Crystal; Space group; Case; Theory; Remark; Result
polar orthorhombic (Pca21) Hf0.5Zr0.5O2 with Sc on 12.5% of the cation sites and compensating vacancies on 3.12% of the O sites; -; clamped to the polar phase's (111) plane at +2% biaxial strain, in its own lowest orientation, one quasi-random Hf14Zr14Sc4O62 cell; DFT-r2SCAN; "not checked against measurements; the polar phase is strongly distorted; the best-oriented polar phase is strongly distorted"; energy referenced to the polar Pca21 film 0.0 meV per formula unit
amorphous ternary oxide containing indium and zinc in a mole ratio of 1 to 2; -; Zn atom (bonded to 3 O at 1.85 to 1.91 Å), quenched structure 7, no defects; HSE06 on r2SCAN geometries; "such values missed their lab check; a learned potential made the glass"; ⁶⁷Zn quadrupolar coupling constant C_Q 55.6 MHz
trigonal Te; P3121; interstitial Zn; DFT-HSE06; "an unsure finite-size correction; a lower state may be missing; spin-orbit coupling matters here, and is left out; this method missed its lab check"; transition level (2+/0) below Ec 0.24 eV
sinoite (disilicon dinitride oxide); -; C–C complex (CN–CN), charge +2, atom: C with 1 C at 1.42 Å and 2 Si at 1.75 to 1.86 Å, part of the defect; r2SCAN ΔSCF; such values missed their lab check; C 1s BE shift due to initial-state effects, relative to the C-on-N defect at q = -1 6.10 eV
hydroxylated monoclinic HfO2(-111), with 2.3 terminal OH and 2.3 bridging OH per nm²; -; "band of the skeletal bend at Mo bonded to five F and two O (mixed with the skeletal bend at Hf bonded to F and six O; the higher in wavenumber of 2 such; one mode per cell) at the reacting site after the step O-H* + MoF6 → O-MoF5* + HF, 1.3 nm² cell"; r2SCAN+rVV10; "other bonds also changed, which the equation doesn't show; the product may have lower forms; less sure, as it couples to atoms that were held"; relative contribution of the named vibration to the band 45 %
gaseous Fe(C5H4Cl)(C5H5) (C5H4Cl has SMILES Clc1cc[cH-]c1); -; from the crystal with space group P21/c, 8 formula units per primitive cell, an ordered model of a disordered crystal; rev-vdW-DF2; -; "net dipole moment 1.76 D; mean r(Fe–C) 2.031 Å"
cubic beryllium telluride; F-43m; under uniaxial tension along [111], all other stress components relaxed; DFT-r2SCAN; -; "volumetric strain at a tensile strain of 1% 0.7 %; volumetric strain at a tensile strain of 2.5% 1.7 %; volumetric strain at a tensile strain of 5% 3.5 %; volumetric strain at a tensile strain of 7.5% 5.5 %; volumetric strain at a tensile strain of 10% 7.5 %; volumetric strain at a tensile strain of 12.5% 9.7 %"
cubic boron monoarsenide; F-43m; Sc-on-B substitution (ScB), energetically preferred configuration in each charge state; DD-r2SCAN; not checked against measurements; "trace of the relaxation volume tensor for q = +1, EF at the VBM 20.5 Å3; relaxation volume at charge +1, Fermi level at the bottom of the conduction band 19.4 Å3; slope of defect formation energy vs. (001) biaxial tensile strain, charge state +1, Fermi level at VBM -285 meV/%; lowest slope of formation energy vs. tensile strain among defect orientations, uniaxial stress along [110], charge +1, Fermi level at the valence band maximum -194 meV/%; max. dE_f/dε over orientations (uniaxial stress ∥ [110], tensile ε > 0, q = +1, EF = E_VBM) -86 meV/%"